First-principles data

tetragonal LaPd₄Ge₂ [P4₂/mnm], aluminum-for-germanium substitution, 1 of 8 replaced by r²SCAN -> a-axis length 7.958 angstrom, c-axis length 3.922 angstrom, average distance from the impurity site to the 6 nearest atoms 2.535 angstrom, relative variation of the volume per atom 0.000 %
monoclinic Pb₄Cd₂Sn₂AsTe₇ [Cm], far configuration by GGA-PBEsol -> a-axis length 17.48 angstrom, lattice constant b 8.748 angstrom, c-axis length 12.60 angstrom, closest separation of the As atom pair 7.679 angstrom
rhombohedral PtAgCu₅Al [R3m] by r²SCAN -> a-axis length 4.175 angstrom, c-axis length 20.74 angstrom, mass per unit volume 10.31 g cm⁻³, nearest-neighbor distance averaged over all atoms 2.510 angstrom, minimum atomic pair distance r_min 2.464 angstrom
monoclinic Si₆C₅Ge [Pm] by r²SCAN -> a-axis length 5.616 angstrom, lattice constant b 3.159 angstrom, c-axis length 7.941 angstrom
rhombohedral Tl₂CdSnCl₆ [R3], indium-for-tin substitution, 1 of 4 replaced by r²SCAN -> a-axis length 7.454 angstrom, c-axis length 18.24 angstrom, average distance from the impurity site to the 6 nearest atoms 2.672 angstrom, relative variation of the volume per atom -2.418 %
tetragonal Sc₄RuAg [P4/mmm] by r²SCAN -> a-axis length 3.245 angstrom, c-axis length 11.87 angstrom
orthorhombic ordered Zr₀.₂₅Ti₀.₇₅N [Pmmm], bismuth-for-titanium substitution (site 1 of 2), 1 of 12 replaced by r²SCAN -> a-axis length 3.110 angstrom, lattice constant b 4.418 angstrom, c-axis length 6.225 angstrom, average distance from the impurity site to the 6 nearest atoms 2.348 angstrom, relative variation of the volume per atom 4.394 %
Sn2Si3 [I-4m2], Ge substituting for Sn (site 2 of 3), 1 in 12 by r²SCAN -> a-axis length 4.141 angstrom, c-axis length 29.45 angstrom, average distance from the impurity site to the 4 nearest atoms 2.441 angstrom, relative variation of the volume per atom -1.595 %
cubic ScNi₂In [Fm3̄m], niobium-for-scandium substitution, Nb doping level: 25% by r²SCAN -> a-axis length 6.207 angstrom, average distance from the impurity site to the 8 nearest atoms 2.599 angstrom, relative variation of the volume per atom -0.668 %
La2Rh2Pd, (100) film, about 9 Å thick (on the ordered crystal's own axes) by GGA-PBEsol -> a-axis length 5.608 angstrom, lattice constant b 8.135 angstrom, nearest-neighbor distance averaged over all atoms 2.677 angstrom, vertical distance between the top and bottom atoms 7.126 angstrom
orthorhombic HfTa₂NbC₄ [Pmm2], zirconium-for-tantalum substitution (site 2 of 2), 1 of 8 replaced by r²SCAN -> a-axis length 3.194 angstrom, lattice constant b 4.520 angstrom, c-axis length 6.406 angstrom, average distance from the impurity site to the 6 nearest atoms 2.294 angstrom, relative variation of the volume per atom 0.945 %
tetragonal AgInSnTe₄ [I4̄], arsenic-for-tellurium substitution, 1 of 20 replaced by r²SCAN -> a-axis length 6.270 angstrom, c-axis length 12.31 angstrom, average distance from the impurity site to the 3 nearest atoms 2.599 angstrom, relative variation of the volume per atom -1.800 %
monoclinic NbW₂ [P2₁/m] by r²SCAN -> a-axis length 3.204 angstrom, lattice constant b 4.529 angstrom, c-axis length 7.010 angstrom, mass per unit volume 15.45 g cm⁻³, nearest-neighbor distance averaged over all atoms 2.738 angstrom, mean interatomic distance between niobium and its 8 nearest neighbouring atoms 2.794 angstrom
wolframite-type NiMoO₄, antimony-for-molybdenum substitution, 1 of 4 replaced by r²SCAN (remark: not the ground state) -> a-axis length 4.547 angstrom, lattice constant b 5.628 angstrom, c-axis length 4.901 angstrom, average distance from the impurity site to the 6 nearest atoms 1.998 angstrom, relative variation of the volume per atom -0.342 %
triclinic BaPdI₄O₁₂ [P1], tin-for-iodine substitution (site 3 of 4), Sn doping level: 8.33% by GGA-PBEsol -> a-axis length 5.715 angstrom, lattice constant b 7.351 angstrom, c-axis length 7.789 angstrom, average distance from the impurity site to the 3 nearest atoms 2.008 angstrom, relative variation of the volume per atom -2.382 %
tetragonal LaPd₆Bi [P4/mmm], nickel-for-palladium substitution (next to 4 La and 8 Pd), 1 of 24 replaced by r²SCAN -> a-axis length 4.158 angstrom, c-axis length 8.222 angstrom, average distance from the impurity site to the 12 nearest atoms 2.923 angstrom, relative variation of the volume per atom -0.663 %